Simulation summary

| formula | space group | functional | result |
|---|---|---|---|
| AgBiP2S6 | P-1 | r²SCAN+rVV10 | elastic constant C$_{45}$ -0.4 GPa; elastic constant C$_{46}$ -2.2 GPa; elastic constant C$_{56}$ -7.5 GPa |
| C6H3O3NI2 | P-1 | r²SCAN+rVV10 | elastic constant C$_{11}$ 19.7 GPa; elastic constant C$_{12}$ 17.0 GPa; elastic constant C$_{13}$ 6.5 GPa; elastic constant C$_{22}$ 37.9 GPa; elastic constant C$_{23}$ 5.2 GPa; elastic constant C$_{33}$ 35.0 GPa |
| C2 Cr1 Ti1 | #194 | DFT-r2SCAN | net magnetic moment μ 0.0 μB per atom |
| Hf1 In1 Ir1 Rh1 | #119 | DFT-r2SCAN | volume 17 Å³ per atom |
| Fe8 V1 Zr3 | #160 | DFT-r2SCAN | mean Bader effective charge Q$_{B}$ of Zr 1.36 e; mean Bader effective charge Q$_{B}$ of V 0.73 e; mean Bader effective charge Q$_{B}$ of Fe -0.60 e |
| Mn1 S4 Si1 | #12 | r²SCAN+rVV10 | maximum integrated spin magnetization within an atomic sphere 2.94 Bohr magnetons |
| Cu1 Er1 O8 W2 | #2 | DFT-r2SCAN | Cu-site V$_{zz}$ -8.69 ×10²¹ V/m²; EFG asymmetry parameter η at the Cu site 0.35; Cu NQCC (absolute value) 46.2 MHz; highest zero-field quadrupole resonance frequency of the Cu nuclei 23.6 MHz; W-site V$_{zz}$ 20.1 ×10²¹ V/m²; EFG asymmetry parameter η at the W site 0.73 |
| Au2 In3 Ir1 Y3 | #189 | DFT-r2SCAN | elastic constant C$_{11}$ 157 GPa; elastic constant C$_{12}$ 72.9 GPa; elastic constant C$_{13}$ 82.6 GPa; elastic constant C$_{33}$ 119 GPa; elastic constant C$_{44}$ 55.4 GPa |
| GdFeO4 | I41/amd | r²SCAN+U shifted to the HSE06 gap | long-wavelength refractive index 2.52; optical dielectric constant 6.35; index of refraction n for 589 nm light 3.63; birefringence Δn at long wavelengths 0.406; birefringence value (Δn) at λ = 589 nm 0.560; optical absorption edge at 1 μm⁻¹ (direct transitions only) 1.99 eV |
| SrMg2WN4 | Pmn21 | DFT-r2SCAN | elastic constant C$_{44}$ 33.8 GPa; elastic constant C$_{55}$ 66.6 GPa; elastic constant C$_{66}$ 67.9 GPa |
| Ba2 Ca4 Ni1 | #139 | DFT-r2SCAN | enthalpy of formation 0.1 eV atom⁻¹ |
| As3 Ca2 Mg2 Ni1 | #194 | DFT-r2SCAN | enthalpy of formation -1.0 eV atom⁻¹ |
| CaY2Bi2 | P4/mbm | r²SCAN+rVV10 | lightness (L*) 68; color coordinate a* 3; colour coordinate b* -1; colour coordinate C* (CIELAB) 3 |
| P1 Rb1 S4 Sn1 | #11 | r²SCAN+rVV10 | calculated electronic band gap 2.0 eV |
| Fe1 Fr2 Te2 | #72 | r²SCAN+rVV10 | shortest Fe–Te bond length 2.67 Å; shortest Fr–Te bond length 3.79 Å |
| Ba3 Bi1 O9 Pu2 | #164 | DFT-r2SCAN | m$_{h}$ (∥ ab) 8.3 mₑ; hole mass parallel to the c-axis 34 mₑ |
| C1 Mg1 Sc1 Y2 | #123 | DFT-r2SCAN | elastic constant C$_{11}$ 132 GPa; elastic constant C$_{12}$ 45.0 GPa; elastic constant C$_{13}$ 41.6 GPa; elastic constant C$_{33}$ 148 GPa; elastic constant C$_{44}$ 57.2 GPa; elastic constant C$_{66}$ 47.8 GPa |
| Au1 Ba1 Zn3 | #107 | DFT-r2SCAN | plasma energy ħω_p 4.50 eV; √⟨v_F²⟩ 5.89 ×10⁵ m/s; ρλ 15.8 ×10⁻¹⁶ Ω m²; lowest free-carrier plasma energy 3.73 eV; largest principal value of ω$_{p}$ 4.84 eV; electrical resistivity times electron mean free path (ρ·λ) for transport along the best axis 13.4 ×10⁻¹⁶ Ω m² |
| NbNiP | Pnma | DFT-r2SCAN | Re(ε) at 633 nm 6.3; Im(ε) at 633 nm 20 |
| Ag3 Ga3 Mg10 | #189 | DFT-r2SCAN | reflectivity (450 nm) 81 %; reflectivity (550 nm) 79 %; reflectivity (633 nm) 80 %; reflectivity (650 nm) 80 % |
| Y2GeS | I41/amd | DFT-r2SCAN | Y-site V$_{zz}$ 6.20 ×10²¹ V/m²; EFG asymmetry parameter η at the Y site 0.96; Ge-site V$_{zz}$ -0.92 ×10²¹ V/m²; EFG asymmetry parameter η at the Ge site 0.00; Ge NQCC (absolute value) 4.37 MHz; highest zero-field quadrupole resonance frequency of the Ge nuclei 0.729 MHz |
| Ca2 Ir1 Sn2 | #12 | DFT-r2SCAN | elastic constant C$_{46}$ 4.2 GPa |
| Cr2 O15 P5 | #13 | r²SCAN+U | Cr-site V$_{zz}$ 3.56 ×10²¹ V/m²; EFG asymmetry parameter η at the Cr site 0.28; Cr NQCC (absolute value) 12.9 MHz; highest zero-field quadrupole resonance frequency of the Cr nuclei 6.53 MHz |
| beta-Cs$_{2}$CdI$_{4}$ | - | r²SCAN+rVV10 | mean Bader effective charge Q$_{B}$ of Cs 0.84 e; mean Bader effective charge Q$_{B}$ of Cd 0.79 e; mean Bader effective charge Q$_{B}$ of I -0.62 e |
| Ag1 Cu1 Sn2 Te4 | #42 | r²SCAN+rVV10 | unscreened plasma energy of the conduction electrons 2.73 eV; lowest bare plasma energy over all polarisations 1.28 eV; energy of the lowest plasmon mode 14.11 eV; α$_{s}$ (opaque sample) 61 %; light transmittance τ$_{v}$ of a 10 nm layer 46 %; spectral extent of optical hyperbolicity 0.42 eV |
| Si1 Ti3 | #139 | DFT-r2SCAN | imaginary part of the interband dielectric function at 3 eV 14; imaginary part of the interband dielectric function at 5 eV 8.5 |
| Ir2 Sc1 Ti1 | #123 | DFT-r2SCAN | ρλ along the worst axis 23.9 ×10⁻¹⁶ Ω m² |
| Pd1 S8 Ti4 | #12 | DFT-r2SCAN | reflectivity (450 nm) 34 %; reflectivity (550 nm) 35 %; reflectivity (633 nm) 41 %; reflectivity (650 nm) 41 % |
| At6 Cs2 Pa1 | #225 | r²SCAN+rVV10 | enthalpy of formation -1.3 eV atom⁻¹ |
| Pt5 Zn6 | #71 | DFT-r2SCAN | spectral extent of optical hyperbolicity 0.00 eV; mean imaginary part of the interband dielectric function from 800 to 2500 nm 36 |
| Ba7 Ca1 Ir2 O12 | #155 | DFT-r2SCAN | local magnetic moment on Ir 0.47 Bohr magnetons |
| Al1 Ca2 Rh5 Si2 | #127 | DFT-r2SCAN | Ca-site V$_{zz}$ 3.59 ×10²¹ V/m²; EFG asymmetry parameter η at the Ca site 0.76; Ca NQCC (absolute value) 3.54 MHz; highest zero-field quadrupole resonance frequency of the Ca nuclei 0.712 MHz; Al-site V$_{zz}$ 1.37 ×10²¹ V/m²; EFG asymmetry parameter η at the Al site 0.00 |